With r2SCAN+rVV10, we obtain for Ba3SbO in #221 a number of 2p electrons per oxygen atom in filled states of 5.3 and an O 2p-band center vs. E_F (occupied states) of -4.47 eV. Calculations on Rb2Al2O7B2 in #14 with r²SCAN yield a number of 4p electrons per rubidium atom in filled states of 6.0, a rubidium 4p band centre (filled states only, valence band top at zero) of -8.88 eV, a number of 3p electrons per aluminum atom in filled states of 0.7, an aluminum 3p band centre (filled states only, valence band top at zero) of -3.61 eV, a number of 2p electrons per boron atom in filled states of 1.1 and a boron 2p band centre (filled states only, valence band top at zero) of -4.28 eV. Calculations on Mo2V2O11 in #166 with r2SCAN+rVV10 yield a number of 3d electrons per vanadium atom in filled states of 2.8, a vanadium 3d band centre (filled states only, valence band top at zero) of -4.06 eV, a number of 4d electrons per molybdenum atom in filled states of 3.4, a molybdenum 4d band centre (filled states only, valence band top at zero) of -3.86 eV, a number of 2p electrons per oxygen atom in filled states of 4.7 and an oxygen 2p band centre (filled states only, valence band top at zero) of -2.43 eV. With r2SCAN+rVV10, we obtain for Ba2SbS3 in #71 a number of 5p electrons per barium atom in filled states of 6.0, a Ba 5p-band center vs. E_F (occupied states) of -13.08 eV, a number of 5s electrons per antimony atom in filled states of 1.9, a Sb 5s-band center vs. E_F (occupied states) of -8.44 eV, a number of 5p electrons per antimony atom in filled states of 2.8 and a number of 3p electrons per sulfur atom in filled states of 5.1. Calculations on ULiRbS3 in #63 with r2SCAN+rVV10 yield a number of 4p electrons per rubidium atom in filled states of 6.0, a rubidium 4p band centre (filled states only, valence band top at zero) of -11.01 eV, a number of 6d electrons per uranium atom in filled states of 2.4, a number of 5f electrons per uranium atom in filled states of 2.9, a uranium 5f band centre (filled states only, valence band top at zero) of -0.78 eV and a number of 3p electrons per sulfur atom in filled states of 4.7. Calculations on Sc5Se6 in #12 with r²SCAN yield a number of 3d electrons per scandium atom in filled states of 1.8, a number of 4p electrons per selenium atom in filled states of 4.7 and a Se 4p-band center vs. E_F (occupied states) of -4.57 eV. Calculations on Zr7Ta in Fm-3m with r²SCAN yield a number of 4d electrons per zirconium atom in filled states of 3.1, a Zr 4d-band center vs. E_F (occupied states) of -1.50 eV, a number of 5d electrons per tantalum atom in filled states of 4.0 and a Ta 5d-band center vs. E_F (occupied states) of -1.42 eV. Calculations on HgTl3Na3Br8 in #166 with r2SCAN+rVV10 yield a number of 6s electrons per thallium atom in filled states of 1.9, a thallium 6s band centre (filled states only, valence band top at zero) of -3.58 eV, a number of 6p electrons per thallium atom in filled states of 0.8, a number of 5d electrons per mercury atom in filled states of 10, a mercury 5d band centre (filled states only, valence band top at zero) of -5.83 eV and a number of 4p electrons per bromine atom in filled states of 5.5. Calculations on WP4O13 in #2 with r2SCAN+rVV10 yield a number of 5d electrons per tungsten atom in filled states of 3.1, a tungsten 5d band centre (filled states only, valence band top at zero) of -5.79 eV, a number of 3p electrons per phosphorus atom in filled states of 1.1, a phosphorus 3p band centre (filled states only, valence band top at zero) of -5.69 eV, a number of 2p electrons per oxygen atom in filled states of 4.9 and an oxygen 2p band centre (filled states only, valence band top at zero) of -3.29 eV. With r2SCAN+rVV10, we obtain for GaInTlBr3 in #11 a number of 4s electrons per gallium atom in filled states of 1.5, a gallium 4s band centre (filled states only, valence band top at zero) of -5.08 eV, a number of 4p electrons per gallium atom in filled states of 1.4, a number of 4p electrons per bromine atom in filled states of 5.3 and a bromine 4p band centre (filled states only, valence band top at zero) of -3.44 eV. With r²SCAN, we obtain for AlCuPdMg3Y3 in #174 a number of 3p electrons per aluminum atom in filled states of 2.9 and an Al 3p-band center vs. E_F (occupied states) of -1.66 eV. With r²SCAN, we obtain for GaMn8Ta3 in #156 a number of 5d electrons per tantalum atom in filled states of 4.1, a Ta 5d-band center vs. E_F (occupied states) of -2.36 eV, a number of 3d electrons per manganese atom in filled states of 5.8, a Mn 3d-band center vs. E_F (occupied states) of -2.57 eV, a number of 4s electrons per gallium atom in filled states of 1.2 and a Ga 4s-band center vs. E_F (occupied states) of -7.39 eV. Calculations on Zn22Fe3 in #12 with r²SCAN yield a number of 3d electrons per iron atom in filled states of 7.2, a Fe 3d-band center vs. E_F (occupied states) of -2.18 eV, a number of 3d electrons per zinc atom in filled states of 10 and a Zn 3d-band center vs. E_F (occupied states) of -7.74 eV. With r2SCAN+rVV10, we obtain for C14H10Cl4FeO2S7 in #2 a number of 2p electrons per oxygen atom in filled states of 4.0, an oxygen 2p band centre (filled states only, valence band top at zero) of -5.81 eV, a number of 3p electrons per sulfur atom in filled states of 3.7, a sulfur 3p band centre (filled states only, valence band top at zero) of -4.59 eV, a number of 3p electrons per chlorine atom in filled states of 5.5 and a chlorine 3p band centre (filled states only, valence band top at zero) of -3.00 eV. Calculations on InMgSr6 in #139 with r²SCAN yield a number of 5s electrons per indium atom in filled states of 1.7, an In 5s-band center vs. E_F (occupied states) of -5.06 eV, a number of 5p electrons per indium atom in filled states of 3.6 and an In 5p-band center vs. E_F (occupied states) of -1.02 eV. With r²SCAN, we obtain for BaBiMgF7 in P21/c a number of 2p electrons per fluorine atom in filled states of 5.7 and a fluorine 2p band centre (filled states only, valence band top at zero) of -2.30 eV. With r²SCAN, we obtain for huntite-type TbAl3B4O12 a number of 2p electrons per oxygen atom in filled states of 5.0 and an oxygen 2p band centre (filled states only, valence band top at zero) of -2.97 eV. Calculations on In2ZnPd9 in #123 with r²SCAN yield a number of 5p electrons per indium atom in filled states of 1.9 and an In 5p-band center vs. E_F (occupied states) of -3.62 eV. Calculations on GaZn2Au4Ca in #166 with r²SCAN yield a number of 4p electrons per gallium atom in filled states of 2.7 and a Ga 4p-band center vs. E_F (occupied states) of -4.31 eV. Calculations on GaTi8Si2 in #12 with r²SCAN yield a number of 3p electrons per silicon atom in filled states of 3.2 and a Si 3p-band center vs. E_F (occupied states) of -3.22 eV. With r2SCAN+U, we obtain for VUO5 in #57 a number of 2p electrons per oxygen atom in filled states of 4.6 and an oxygen 2p band centre (filled states only, valence band top at zero) of -3.20 eV. Calculations on Ti3CAsN in #164 with r²SCAN yield a number of 4p electrons per arsenic atom in filled states of 3.7, an As 4p-band center vs. E_F (occupied states) of -3.72 eV, a number of 2p electrons per nitrogen atom in filled states of 4.2 and a N 2p-band center vs. E_F (occupied states) of -5.58 eV. Calculations on CuCaSrSi3 in #69 with r²SCAN yield a number of 3d electrons per copper atom in filled states of 9.8, a Cu 3d-band center vs. E_F (occupied states) of -3.46 eV, a number of 3p electrons per silicon atom in filled states of 3.5 and a Si 3p-band center vs. E_F (occupied states) of -2.91 eV. Calculations on ZnAu3Pd2 in #2 with r²SCAN yield a number of 4d electrons per palladium atom in filled states of 9.5, a Pd 4d-band center vs. E_F (occupied states) of -2.41 eV, a number of 5d electrons per gold atom in filled states of 9.8, an Au 5d-band center vs. E_F (occupied states) of -4.43 eV, a number of 3d electrons per zinc atom in filled states of 10 and a Zn 3d-band center vs. E_F (occupied states) of -7.40 eV.